1. (110)-oriented Al4Zn3Ba4Si16 surface in P-43n: r2SCAN surface formation energy 0.78 J m⁻²
2. (012)-oriented BeCd2MgS4 surface in Pc: r2SCAN+rVV10 surface formation energy 0.62 J m⁻²
3. MnFeCo in P21/m, (12-2) surface: r2SCAN surface formation energy 2.16 J m⁻²
4. Hf2ZrN4 in I-42d, (112) surface: r2SCAN surface formation energy 2.09 J m⁻²